DFT results

We ran rev-vdW-DF2 on a nanosheet of ZrSnSe4 and found that its E_vac − EF is 6.1 eV.

When a nanosheet of HgGeSe3 is calculated with DFT-PBEsol (remark: doubtful), the E_vac − EF is 5.9 eV.

We ran revPBE on a nanosheet of TaSnS2Se2 (biaxially strained in plane by +1.6%) (remark: doubtful) and found that its E_vac − EF is 5.2 eV.

When a sheet of ScGeGaTe4 (on the lattice of ScGeSbTe4) is calculated with DFT (LDA) (remark: doubtful), the E_vac − EF is 5.6 eV.

When a sheet of NbMoS4 (+1.5% uniaxial strain in its plane, at right angles to a shortest lattice vector) is calculated with DFT-r2SCAN, the E_vac − EF is 6.2 eV.

When a sheet of VOBr (+1% biaxial strain in its plane) is calculated with DFT-PBEsol, the E_vac − EF is 5.0 eV.

When a nanosheet of ZrMoSe4 (uniaxial ΔL/L0 = +1% along the in-plane direction orthogonal to a shortest lattice vector) is calculated with DFT-PBE (remark: doubtful: the cell may not be fully relaxed), the E_vac − EF is 5.6 eV.

When a sheet of VSnS2Se2 is calculated with PW91, the E_vac − EF is 5.7 eV.

When a nanosheet of VPd5Br2 is calculated with DFT-PBE, the E_vac − EF is 4.6 eV.

When a nanosheet of TiBr3 is calculated with DFT-r2SCAN, the E_vac − EF is 5.2 eV.

We ran rev-vdW-DF2 on a nanosheet of V3SSe2Te3 (remark: doubtful) and found that its E_vac − EF is 5.2 eV.

When a nanosheet of Zr4Se3S3Te2 is calculated with PBE+D3(BJ) (remark: doubtful), the E_vac − EF is 5.2 eV.

We ran r²SCAN+SOC on a sheet of MoReS4 and found that its E_vac − EF is 4.6 eV.

When a nanosheet of HfTaSe4 is calculated with DFT (LDA), the E_vac − EF is 5.2 eV.

When a nanosheet of MnOBr is calculated with DFT-HSE06 (remark: doubtful: this k-mesh is coarse for a metal), the E_vac − EF is 6.5 eV.

We ran DFT-PBE on a sheet of ZrTaSe4 (+0.8% biaxial strain in its plane) and found that its E_vac − EF is 4.9 eV.